| Crystal | Symmetry | Case | Method | Remark | Average volume per atom [Å³/atom] |
|---|---|---|---|---|---|
| Pt$_3$Mn$_4$ | R3 | at a pressure of 15 GPa | HSE12s | not the ground state; doubtful | 15 |